Computed values

Task: estimate the HSE12s result for Sb substituting for Sn in Rh3BSn (I4/mcm) (1 in 6).
Answer: near-Fermi-level density of states (DOS, window half-width ≈ 0.4 eV) 0.300 states/eV per atom

Q: What does DFT (PBEsol) give for a V_Ge[0] center (next to 1 Ir and 5 Pt) in IrPt3Ge4 (Pm) (supercell of 32 atoms)?
A: The near-Fermi-level density of states (DOS, window half-width ≈ 0.4 eV) is 0.295 states/eV per atom.

Task: estimate the DFT (PBEsol) result for a Ta_Ti center in Ti2CoPd (P4/mmm) (1/16 substitution).
Answer: near-Fermi-level density of states (DOS, window half-width ≈ 0.4 eV) 1.127 states/eV per atom, spin polarization near the Fermi level 3.74 % and largest atomic spin magnetic moment 0.226 Bohr magnetons

Task: estimate the hybrid DFT (HSE06) result for Ba2As (Fm-3m).
Answer: near-Fermi-level density of states (DOS, window half-width ≈ 0.4 eV) 0.544 states/eV per atom

Task: estimate the DFT (PBEsol) result for a neutral Pd vacancy (site 1 of 2) in Sc5Pd4Au (P4/mmm) (40-atom cell).
Answer: near-Fermi-level density of states (DOS, window half-width ≈ 0.4 eV) 0.763 states/eV per atom

Q: What does r²SCAN+SOC give for Ca3Ir2Ga (R-3c)?
A: The near-Fermi-level density of states (DOS, window half-width ≈ 0.4 eV) is 0.498 states/eV per atom.

Task: estimate the DFT (r2SCAN) result for Ba3SrZn8Al2Sn6 (Fmm2) (remark: doubtful).
Answer: near-Fermi-level density of states (DOS, window half-width ≈ 0.4 eV) 0.237 states/eV per atom

Q: What does HSEsol give for a Sn_Cu[0] center in Pd2CuSn (P4/mmm) (supercell of 32 atoms)?
A: The near-Fermi-level density of states (DOS, window half-width ≈ 0.4 eV) is 0.398 states/eV per atom.

Task: estimate the HSEsol result for ScZnSn (Pnma).
Answer: near-Fermi-level density of states (DOS, window half-width ≈ 0.4 eV) 0.421 states/eV per atom

Q: What does r²SCAN+rVV10 give for Ca6RuO8 (Fm-3m)?
A: The near-Fermi-level density of states (DOS, window half-width ≈ 0.4 eV) is 0.262 states/eV per atom, the spin polarization near the Fermi level is -100 % and the largest atomic spin magnetic moment is 1.313 Bohr magnetons.

Q: What does r²SCAN+SOC give for YZrMo4 (F-43m)?
A: The near-Fermi-level density of states (DOS, window half-width ≈ 0.4 eV) is 0.868 states/eV per atom.

Q: What does r²SCAN+SOC give for a neutral Hf-on-Au antisite in Hf3IrAu2Al3 (P31m) (27-atom cell)?
A: The near-Fermi-level density of states (DOS, window half-width ≈ 0.4 eV) is 0.502 states/eV per atom.